Simulation summary

We ran r²SCAN+rVV10 with HSE06 band edges on the CaO₂ (001) (I4/mmm)/ZrO₂ (001) (P4₂/nmc) interface and found that its VBM of the film relative to the substrate is 1.28 eV and its CBM of the film relative to the substrate is 0.698 eV.

We ran r²SCAN+rVV10 with HSE06 band edges on the MoTe₂ (0001) (P6₃/mmc)/CsF (100) (Fm3̄m) interface and found that its VBM of the film relative to the substrate is 2.00 eV and its CBM of the film relative to the substrate is -4.13 eV.

We ran r²SCAN+rVV10 on I4/mmm In(110) on F-43m BeS(110) (remark: this method failed a lab check: work of separation) and found that its interface separation energy is 0.287 J/m2.

When the CaSe (100) (Fm3̄m)/TiNiSn (100) (F4̄3m) interface is calculated with r²SCAN+rVV10 with HSE06 band edges, the VBM of the film relative to the substrate is -1.99 eV and the CBM of the film relative to the substrate is 0.262 eV.

We ran DFT (r2SCAN) on SrLa5Ga5SiO18 (P3) and found that its calculated bandgap energy is 4.29 eV.

We ran r²SCAN+rVV10 on Ga₂O₃ (101̄1) (R3̄c) on top of Bi₂MoO₆ (110) (Pca2₁) and found that its interface separation energy is 1.13 J/m2, its d_min (film–substrate) is 1.85 angstrom and its interface dipole potential is 0.584 eV.

When the SrCN₂ (011̄2) (R3̄m)/GaP (110) (F4̄3m) interface is calculated with r²SCAN+rVV10 with HSE06 band edges, the VBM of the film relative to the substrate is -2.32 eV and the CBM of the film relative to the substrate is -0.120 eV.

When MgAg (100) (Pm3̄m) on top of CaO (100) (Fm3̄m) is calculated with r²SCAN+rVV10, the d_min (film–substrate) is 2.13 angstrom and the interface dipole potential is 3.04 eV.

When WC (112̄0) (P6̄m2) on top of TaAs₂ (101̄) (C2/m) is calculated with r²SCAN+rVV10, the interface separation energy is 2.09 J/m2, the d_min (film–substrate) is 1.95 angstrom and the Φ(film) − Φ(substrate) is -0.272 eV.

We ran HSE06 with spin–orbit coupling on a Ge₀.₉₀₆₂₅Si₀.₀₉₃₇₅/Ge₀.₆₈₇₅Si₀.₃₁₂₅ heterostructure on Si₀.₇₅Ge₀.₂₅(110) and found that its CBM of the second layer relative to the first layer is -0.0470 eV, its VBM of the first layer relative to the second layer is 0.236 eV, its calculated energy gap of the first layer is 0.513 eV and its calculated energy gap of the second layer is 0.702 eV.

When amorphous HfO₂ with a Ca₃Pt overlayer is calculated with r²SCAN with HSE06 band edges (remark: a learned potential made the glass; doubtful), the φBp is 4.57 eV.

We ran r²SCAN+rVV10 with HSE06 band edges on the GaN (101̄0) (P6₃mc)/AlInN₂ (110) (Pmc2₁) [wurtzite (10-10)] interface, coincidence cell 2 and found that its VBM of the film relative to the substrate is 0.0488 eV and its CBM of the film relative to the substrate is 0.733 eV.